An ordered monolayer of the phosphonic acid C12H27O3P (R-PO(OH)2 → RPO3H* + H*, R = dodecyl, H* on a surface anion) on bare wurtzite ZnO(10-10) (3.98 × 10¹⁴ molecules/cm², 2 per cell) was studied in BEEF-vdW on rev-vdW-DF2 geometries (remark: not checked against measurements; a proton has passed between the heads, so the equation gives their average form), where its average reaction energy per adsorbate (uncoated surface and gas as reference, negative = favourable) equals -3.27 eV.
An ordered monolayer of the thiol C11H24S (R-SH → RS* + ½ H2, R = undecyl) on (0001) face of bare ruthenium (5.29 × 10¹⁴ molecules/cm², 1 per cell) was studied in optB88-vdW on rev-vdW-DF2 geometries (remark: not checked against measurements), where its average reaction energy per adsorbate (uncoated surface and gas as reference, negative = favourable) equals -3.21 eV.
Within rev-vdW-DF2, an ordered monolayer of the phosphonic acid C12H27O3P (R-PO(OH)2 → RPO3H* + ½ H2, R = dodecyl) on (111) face of bare rhodium (3.22 × 10¹⁴ molecules/cm², 1 per cell) (remark: not checked against measurements) is found to have an average reaction energy per adsorbate (uncoated surface and gas as reference, negative = favourable) of -2.38 eV, a grafting energy per unit area from the vapour onto the ungrafted surface (negative = favourable) of -7.7 eV/nm² and a work function of the bare surface of 5.46 eV.
Within r2SCAN+rVV10 on rev-vdW-DF2 geometries, an ordered monolayer of the alcohol C8H18O (R-OH → RO* + ½ H2, R = octyl) on (111) face of bare copper (5.21 × 10¹⁴ molecules/cm², 2 per cell) (remark: not checked against measurements) is found to have an average reaction energy per adsorbate (uncoated surface and gas as reference, negative = favourable) of -0.94 eV and a work function of the bare surface of 4.95 eV.
Within BEEF-vdW on rev-vdW-DF2 geometries, an ordered monolayer of the phosphonic acid C10H6F17O3P (R-PO(OH)2 → RPO3H* + ½ H2, R = 1H,1H,2H,2H-perfluorodecyl) on pristine (100) face of TiN (3.74 × 10¹⁴ molecules/cm², 2 per cell) (remark: not checked against measurements) is found to have an average reaction energy per adsorbate (uncoated surface and gas as reference, negative = favourable) of -3.41 eV and a work function of the bare surface of 3.14 eV.
An ordered monolayer of the phosphonic acid C11H25O3P (R-PO(OH)2 → RPO3H* + H*, R = undecyl, H* on a surface anion) on pristine (101) face of TiO2 in the anatase structure (2.58 × 10¹⁴ molecules/cm², 1 per cell) was studied in optB88-vdW on rev-vdW-DF2 geometries (remark: not checked against measurements), where its average reaction energy per adsorbate (uncoated surface and gas as reference, negative = favourable) equals -3.56 eV.
Within r2SCAN+rVV10 on rev-vdW-DF2 geometries, an ordered monolayer of the phosphonic acid C11H25O3P (R-PO(OH)2 → RPO3H* + ½ H2, R = undecyl) on bare Mo(110) (4.09 molecules per nm², 2 per cell) (remark: not checked against measurements) is found to have an average reaction energy per adsorbate (uncoated surface and gas as reference, negative = favourable) of -3.81 eV and a work function of the bare surface of 4.77 eV.
Within BEEF-vdW on rev-vdW-DF2 geometries, an ordered monolayer of the alcohol C4H10O (R-OH → RO* + H*, R = butyl, H* on a surface anion) on bare monoclinic WO3(001) substrate (1.84 × 10¹⁴ molecules/cm², 1 per cell) (remark: not checked against measurements; protons moved, so the layer isn't quite the equation's product) is found to have an average reaction energy per adsorbate (uncoated surface and gas as reference, negative = favourable) of -1.03 eV.
An ordered monolayer of the thiol C4H10S (R-SH → RS* + ½ H2, R = butyl) on (111) face of bare gold (4.58 × 10¹⁴ molecules/cm², 1 per cell) was studied in BEEF-vdW on rev-vdW-DF2 geometries (remark: not checked against measurements; without the metal adatoms that real thiolates bind; without the herringbone reconstruction), where its average reaction energy per adsorbate (uncoated surface and gas as reference, negative = favourable) equals -0.31 eV.
Within optB88-vdW on rev-vdW-DF2 geometries, an ordered monolayer of the phosphonic acid C8H19O3P (R-PO(OH)2 → RPO3H* + H*, R = octyl, H* on a surface anion) on bare monoclinic HfO2(-111) (2.29 molecules per nm², 1 per cell) (remark: not checked against measurements; protons moved, so the layer isn't quite the equation's product) is found to have an average reaction energy per adsorbate (uncoated surface and gas as reference, negative = favourable) of -4.41 eV.
Within optB88-vdW on rev-vdW-DF2 geometries, an ordered monolayer of the aminosilane C15H35NSi (O-H* + R-SiMe2(NMe2) → O-SiMe2R* + HNMe2, R = undecyl) on hydroxylated α-Al2O3(0001), with 15.3 bridging OH per nm² (3.41 molecules per nm², 2 per cell) (remark: not checked against measurements) is found to have an average reaction energy per adsorbate (uncoated surface and gas as reference, negative = favourable) of -0.65 eV.
Within BEEF-vdW on rev-vdW-DF2 geometries, an ordered monolayer of the aminosilane C16H34F3NSi (O-H* + R-SiMe2(NMe2) → O-SiMe2R* + HNMe2, R = 12,12,12-trifluorododecyl) on α-quartz SiO2(0001) slab with a geminal hydroxyl coverage of 9.7 OH/nm² (1.95 × 10¹⁴ molecules/cm², 2 per cell) (remark: not checked against measurements) is found to have an average reaction energy per adsorbate (uncoated surface and gas as reference, negative = favourable) of -1.27 eV.
An ordered monolayer of the carboxylic acid C5H10O2 (R-COOH → RCOO* + ½ H2, R = butyl) on (110) face of bare tantalum (3.72 × 10¹⁴ molecules/cm², 2 per cell) was studied in optB88-vdW on rev-vdW-DF2 geometries (remark: not checked against measurements; a carboxylate has bent over, and binds through its carbon too), where its average reaction energy per adsorbate (uncoated surface and gas as reference, negative = favourable) equals -3.33 eV.
An ordered monolayer of the phosphonic acid C18H39O3P (R-PO(OH)2 → RPO3* + H2, R = octadecyl) on bare W(110) (4.72 molecules per nm², 1 per cell) was studied in r2SCAN+rVV10 on rev-vdW-DF2 geometries (remark: not checked against measurements), where its average reaction energy per adsorbate (uncoated surface and gas as reference, negative = favourable) equals -5.07 eV and its work function of the bare surface equals 5.02 eV.
An ordered monolayer of the thiol C11H24S (R-SH → RS* + ½ H2, R = undecyl) on (0001) face of bare cobalt (5.44 × 10¹⁴ molecules/cm², 2 per cell) was studied in r2SCAN+rVV10 on rev-vdW-DF2 geometries (remark: not checked against measurements), where its average reaction energy per adsorbate (uncoated surface and gas as reference, negative = favourable) equals -2.62 eV and its work function of the bare surface equals 5.12 eV.
An ordered monolayer of the aminosilane C10H17NSi (O-H* + R-SiMe2(NMe2) → O-SiMe2R* + HNMe2, R = phenyl) on β-Si3N4(0001) (6.0 OH/nm², 6.0 NH/nm²) (2 × 10¹⁴ molecules/cm², 1 per cell) was studied in r2SCAN+rVV10 on rev-vdW-DF2 geometries (remark: not checked against measurements), where its average reaction energy per adsorbate (uncoated surface and gas as reference, negative = favourable) equals -1.21 eV.